DFT results

Compound  Case  Functional  Remark  Ea,app (from the gas-phase reactant) [eV]
the reaction HCOOH* → HCOO* + H* on Rh(211) precovered with 2.8 CH2CHCH2 per nm²  1.07 nm² cell  r2SCAN+rVV10//rev-vdW-DF2  the same calculation in rev-vdW-DF2 missed its lab check on clean surfaces' barriers; any barrier to entering the layer is left out; the slab's lower magnetic state isn't used  -0.53
the reaction [CH3][N]1[SiH]2[N]([CH3])[C]12[CH3]* → [CH3][N]1[Si]2[N]([CH3])[C]12[CH3]* + H* on Ni/Si-terminated NiSi(010) (axes b < a < c)  -  r2SCAN+rVV10//rev-vdW-DF2  the same calculation in rev-vdW-DF2 missed its lab check; it probably has a faster way to split  -3.11
the reaction MoO2F2* → MoOF2* + O* on Mo(110) precovered with 10.7 NH per nm²  1.12 nm² cell  rev-vdW-DF2  this method missed its lab check on clean surfaces' barriers; the barrier may be too high, as the path starts above the reactants' lowest state; the saddle has no imaginary mode on a rigid slab; the layer rearranges into a higher form than its reference, and a lower one may exist; the saddle is mainly another motion than the bond's breaking  -1.99
surface reaction BH₃* → BH₂* + H* over Ru(101̄5) at a Me-amd coverage of 2.4 per nm²  1.69 nm² cell, Me-amd: N,N'-dimethylacetamidinate  r2SCAN+rVV10//rev-vdW-DF2  the same calculation in rev-vdW-DF2 missed its lab check on clean surfaces' barriers; any barrier to entering the layer is left out  -2.81
reaction Co(acac)2* → Co(CH3C(O)CHC(CH2)O)(acac)* + H* on Co/Si-terminated CoSi(100) precovered with 5.1 CH3 per nm²  1.56 nm² cell, acac: acetylacetonate  rev-vdW-DF2  this method missed its lab check on clean surfaces' barriers; any barrier to entering the layer is left out  0.24
reaction AlCl3* → AlCl2* + Cl* on Al-terminated θ-CuAl2(001) precovered with 2.2 hfac per nm²  1.83 nm² cell, hfac: hexafluoroacetylacetonate  r2SCAN+rVV10//rev-vdW-DF2  the same calculation in rev-vdW-DF2 missed its lab check on clean surfaces' barriers; the surface itself rearranges; counts from the reactant's rearranged layer; the search may have missed a lower arrangement of the layer  -0.91
reaction Rh(CH₂CHCH₂)(CO)₂* → Rh(CH₂CHCH)(CO)₂* + H* on Si-terminated MnP-type RhSi(011) (axes b < a < c) precovered with 12.6 Si per nm²  1.58 nm² surface supercell  RPBE//rev-vdW-DF2  the surface itself rearranges; the search may have missed a lower arrangement of the layer  0.78
the reaction Al(CH3)2Cl* → Al(CH3)2* + Cl* on Al/Sc-terminated Al3Sc(111) precovered with 7.7 Br per nm²  1.16 nm² cell  RPBE//rev-vdW-DF2  the saddle has no imaginary mode on a rigid slab; any barrier to entering the layer is left out; the saddle is mainly another motion than the bond's breaking  1.81